Computed values

## Ge3Te4 in R-3m
r2SCAN+rVV10 results
exfoliation energy: 23.5 meV/Å^2
non-dispersion part of the exfoliation energy: 6.91 meV/Å^2

## LaGe in Cmcm, (1 5 0)-oriented surface
r2SCAN+rVV10 results
work function φ: 2.9 eV

## SrAl2O4 in Cmcm
r²SCAN results
B0: 181 GPa

## Ta3V7Si6 in Cm
r²SCAN results
B0: 213 GPa

## Ir3Ge7 in Im-3m
r²SCAN results
lowest energy change on exchanging the positions of two dissimilar atoms: 3.03 eV

## Li2ZrTeO6 in R3
HSE results
magnetic moment per atom: 0.0 μB per atom

## WNi3 in Pmmn, (0 0 1)-oriented surface, sites: 2
the study of adsorption in the RPA (on RPBE's orbitals and structures) results
ΔE_RPA(top − best non-top site) for CO: -0.02 eV

## hexagonal Y2O2S, (0001)-oriented surface
band alignment in G0W0 (on r2SCAN's bands) results
quasiparticle ionisation energy (IE) from G_0W_0: 6.74 eV
electron affinity from one-shot GW: 1.83 eV